{"formula": "Sr2PdAmO6 (strontium palladium americium oxide)", "sg": "#14", "xc": "r2SCAN meta-GGA", "volume [Å³/atom]": 13.8}
{"formula": "NaSrYCl6 (sodium strontium yttrium chloride)", "sg": "#163", "xc": "r2SCAN+rVV10", "volume [Å³/atom]": 28.4}
{"formula": "intermetallic ZrTa3V8", "sg": "#156", "xc": "r2SCAN meta-GGA", "volume [Å³/atom]": 15.3}
{"formula": "Rh4PdB2", "sg": "Ima2", "xc": "r2SCAN meta-GGA", "volume [Å³/atom]": 12.2}
{"formula": "Mn2O2CN2", "sg": "#12", "xc": "r2SCAN meta-GGA", "volume [Å³/atom]": 10.6}
{"formula": "intermetallic ScMgNi10", "sg": "#47", "xc": "r2SCAN meta-GGA", "volume [Å³/atom]": 12.5}
{"formula": "LiBaPuO5", "sg": "C2/c", "xc": "r2SCAN+U", "volume [Å³/atom]": 15.9}
{"formula": "Sc2Zr3TaN6 (scandium zirconium tantalum nitride)", "sg": "#12", "xc": "r2SCAN meta-GGA", "volume [Å³/atom]": 11.5}